Calculations on monoclinic TaW7 (space group C2/m, no. 12) with DFT (PBEsol) yield a density of states within about 0.2 eV of the Fermi level of 0.388 states/eV per atom. With DFT (r2SCAN), we obtain for willemite-II Si3N4 (space group I-43d, no. 220) ((111) biaxial strain, ε∥ = +3%, ε⊥ = 0) a mean electronic relative permittivity of 4.543. In the lab, unstrained Si3N4 (phase not stated) shows an electronic permittivity of 4. Calculations on tetragonal ZnCu2O4 (space group I4_1/amd, no. 141) (biaxial ε∥ = -1%, (100) plane) with DFT (PBEsol) yield a volume of 11 Å³/atom. With DFT (r2SCAN), we obtain for orthorhombic TiZrPb2O6 (space group Pmm2, no. 25) (remark: doubtful: it includes the strain energy of another functional's geometry) a formation energy of -2.7 eV/atom. With DFT (PBEsol), we obtain for a freestanding sheet of GeZrBi2Br2 (in the HfZrBi2Br2 lattice) a work function of 4.1 eV. Calculations on tetragonal ordered InP0.5As0.5 (space group I-42d, no. 122) with DFT (PBE) yield a lowest optical phonon at the zone centre (negative if imaginary) of 56.10 cm⁻¹. Calculations on cubic W3SiC4 (space group P-43m, no. 215) with DFT (LDA) (remark: doubtful: it includes the strain energy of another functional's geometry) yield a formation energy of 0.5 eV/atom. Calculations on tetragonal PbAgAs (space group P4_2/mmc, no. 131) with AM05 yield a density of states within about 0.2 eV of the Fermi level of 0.254 states/eV per atom.